DFT results

When Ta2Nb5Pt in I4/mmm is calculated with r2SCAN meta-GGA, the states at Fermi level with spin-orbit coupling is 0.68 per eV per atom and the cohesive energy with spin-orbit coupling is 6.72 eV/atom.

When Hf₅Sn₄ in P6₃/mcm, #193 is calculated with r2SCAN meta-GGA, the reflectance (450 nm) is 46 %, the reflectance (550 nm) is 49 %, the reflectance (633 nm) is 52 % and the reflectance (650 nm) is 52 %.

When C₃H₇NO₇Zn in P2₁2₁2₁, #19 is calculated with r²SCAN+rVV10 shifted to the HSE06 gap, the refractive index at long wavelengths is 1.54, the electronic permittivity is 2.38, the refractive index at 589 nm is 1.55, the birefringence at long wavelengths is 0.040, the birefringence at 589 nm is 0.041 and the Abbe number is 61.

When Sb₂ScZr in I4₁/amd, #141 is calculated with r²SCAN+rVV10, the colour CIELAB (L*) is 71, the colour CIELAB (a*) is 0.00, the colour CIELAB (b*) is -4 and the colour CIELAB (C*) is 4.

When AgO₄Te in P2₁/c, #14 is calculated with HSE06 hybrid DFT, the sizes of the largest moments within atomic spheres (Ag) is 0.51 μB.

We ran r2SCAN meta-GGA on Ba₂Ga₆O₁₁ in Pnnm, #58 and found that its energy of formation is -2.37 eV/atom.

When NpPu₂Rb₃Te₆ in C2/m, #12 is calculated with r²SCAN+rVV10, the volume is 38.6 Å³/atom.

When RbScCr2O8 in C2/m is calculated with r2SCAN meta-GGA, the elastic constant (C44) is 15.4 GPa, the elastic constant (C55) is 8.9 GPa, the elastic constant (C66) is 19.0 GPa, the elastic constant (C15) is -7.0 GPa, the elastic constant (C25) is -3.5 GPa and the elastic constant (C35) is -1.0 GPa.

We ran r2SCAN meta-GGA on NaO₃Pt in R3̄, #148 and found that its nearest neighbours (Pt–O) is 1.98 Å and its nearest neighbours (Na–O) is 2.28 Å.

We ran r2SCAN meta-GGA on Li₃LuS₃ in R3̄, #148 and found that its electron density of states mass is 4.8 m_e, its effective density of conduction states at 300 K is 2.6e+20 per cm³, its distance to the next conduction band is 0.13 eV, its hole mass is 0.79 m_e, its hole density of states mass is 1.1 m_e and its effective density of valence states at 300 K is 2.8e+19 per cm³.

When C₈H₁₀Cd₂N₄O₁₀S in P1̄, #2 is calculated with r²SCAN+rVV10, the nearest neighbours (O–H) is 0.98 Å, the nearest neighbours (N–H) is 1.03 Å, the nearest neighbours (C–H) is 1.08 Å, the nearest neighbours (C–O) is 1.25 Å, the nearest neighbours (C–N) is 1.31 Å and the nearest neighbours (C–C) is 1.37 Å.

We ran r2SCAN meta-GGA on BaIn₃Mg in I4̄m2, #119 and found that its nearest neighbours (In–In) is 2.88 Å, its nearest neighbours (Mg–In) is 2.97 Å and its nearest neighbours (Ba–In) is 3.71 Å.

When BaPd2Ag10 in Fmmm is calculated with r2SCAN meta-GGA, the plasma frequency is 4.79 eV, the rms Fermi velocity is 7.13 ×10⁵ m/s, the resistivity times mean free path is 16.2 ×10⁻¹⁶ Ω m², the lowest plasma frequency is 4.53 eV, the highest plasma frequency is 4.92 eV and the resistivity times mean free path along best axis is 14.9 ×10⁻¹⁶ Ω m².

We ran r2SCAN meta-GGA on HfZn5 in Cmmm and found that its mean Bader basin volume (Hf) is 15.0 Å³ and its mean Bader basin volume (Zn) is 15.4 Å³.

We ran r2SCAN meta-GGA on AlHf₂Rh₃ in P3̄m1, #164 and found that its plasma frequency is 2.59 eV, its rms Fermi velocity is 2.74 ×10⁵ m/s, its resistivity times mean free path is 22.3 ×10⁻¹⁶ Ω m², its lowest plasma frequency is 2.40 eV, its highest plasma frequency is 2.69 eV and its resistivity times mean free path along best axis is 20.9 ×10⁻¹⁶ Ω m².

We ran r²SCAN+rVV10 on Ba3Pd4Sb4 in Pmmm and found that its reflectance (450 nm) is 38 %, its reflectance (550 nm) is 38 %, its reflectance (633 nm) is 37 % and its reflectance (650 nm) is 38 %.